First-principles data

Crystal  Case  Functional  Remark  Theoretical thin-slab band gap including surface states at the transition state [eV]
β-Si3N4(0001) surface with 6.0 NH2 groups and 6.0 NH groups per nm²  etch step (*N)2(*NH)Si(OCH3) + HCl(g) → (*N)2(*NH)SiCl + CH3OH(g) (HCl replacing OCH3), 1.50 nm² cell  HSE06-D3(BJ)//r2SCAN+rVV10  the saddle may be that of another motion  3.71